Computed values

Task: estimate the HSE result for cubic Ir2Si (space group Fm-3m).
Answer: near-Fermi-level density of states (DOS, window half-width ≈ 0.4 eV) 0.610 states/eV per atom

Q: What does GGA-PBEsol give for cobalt incorporated on the zinc sublattice (4-fold site) in orthorhombic Sr2Au4Zn3Ga (space group C222) (1 of 9 replaced)?
A: The near-Fermi-level density of states (DOS, window half-width ≈ 0.4 eV) is 0.507 states/eV per atom, the degree of spin polarisation around EF is -14.37 %, the net magnetic moment of the simulation cell (spin only) is 1.256 μB and the highest spin magnetic moment among all atomic sites is 1.553 μB.

Task: estimate the GGA-PBEsol result for trigonal Ni4Cu3In3 (space group P-3m1).
Answer: near-Fermi-level density of states (DOS, window half-width ≈ 0.4 eV) 0.568 states/eV per atom

Q: What does r2SCAN+rVV10 give for 1T-niobium(IV) sulfide?
A: The near-Fermi-level density of states (DOS, window half-width ≈ 0.4 eV) is 0.522 states/eV per atom.

Q: What does LDA give for mercury incorporated on the zinc sublattice in monoclinic Zr4Zn2In5 (space group P2/m) (16.7% Hg-doped)?
A: The near-Fermi-level density of states (DOS, window half-width ≈ 0.4 eV) is 0.508 states/eV per atom.

Q: What does HSE12s give for trigonal ZrTaNb4N6 (space group P3m1)?
A: The near-Fermi-level density of states (DOS, window half-width ≈ 0.4 eV) is 0.185 states/eV per atom.

Q: What does r²SCAN give for monoclinic Hf6C5O (space group C2/m) (remark: doubtful)?
A: The near-Fermi-level density of states (DOS, window half-width ≈ 0.4 eV) is 0.197 states/eV per atom.

Task: estimate the HSE12s result for trigonal ScMnGe (space group P31m).
Answer: near-Fermi-level density of states (DOS, window half-width ≈ 0.4 eV) 0.357 states/eV per atom, degree of spin polarisation around EF -72.74 % and highest spin magnetic moment among all atomic sites 4.296 μB

Task: estimate the BEEF-vdW result for a neutral Co vacancy in RhCo2Al4 (space group R-3m) (28-atom cell).
Answer: near-Fermi-level density of states (DOS, window half-width ≈ 0.4 eV) 0.497 states/eV per atom

Q: What does GGA-PBEsol give for a neutral zirconium monovacancy in tetragonal Y3ZrRh4 (space group P4/mmm) (calculated in a cell of 32 atoms)?
A: The near-Fermi-level density of states (DOS, window half-width ≈ 0.4 eV) is 0.514 states/eV per atom.

Q: What does r²SCAN give for a neutral indium monovacancy in hexagonal Co2Ni2InSb (space group P-6m2) (calculated in a cell of 36 atoms) (remark: not the ground state)?
A: The near-Fermi-level density of states (DOS, window half-width ≈ 0.4 eV) is 0.679 states/eV per atom, the degree of spin polarisation around EF is -43.92 % and the highest spin magnetic moment among all atomic sites is 1.666 μB.

Q: What does r²SCAN give for a neutral carbon monovacancy (site 2 of 2) in orthorhombic Zr5C4N (space group Immm) (calculated in a cell of 30 atoms)?
A: The near-Fermi-level density of states (DOS, window half-width ≈ 0.4 eV) is 0.198 states/eV per atom.

Task: estimate the r²SCAN result for a neutral silicon monovacancy (5-fold site) in tetragonal Ba2Al4Si3Ge (space group P-4m2) (calculated in a cell of 30 atoms).
Answer: near-Fermi-level density of states (DOS, window half-width ≈ 0.4 eV) 0.347 states/eV per atom

Q: What does HSE give for tetragonal Pt5GaAs (space group P4/mmm)?
A: The near-Fermi-level density of states (DOS, window half-width ≈ 0.4 eV) is 0.127 states/eV per atom.

Task: estimate the r²SCAN result for CdGeAs2 (space group Cm).
Answer: near-Fermi-level density of states (DOS, window half-width ≈ 0.4 eV) 0.253 states/eV per atom

Task: estimate the r²SCAN result for a neutral molybdenum monovacancy (site 3 of 3) in orthorhombic Ta6Mo5Co (space group Immm) (calculated in a cell of 24 atoms).
Answer: near-Fermi-level density of states (DOS, window half-width ≈ 0.4 eV) 0.662 states/eV per atom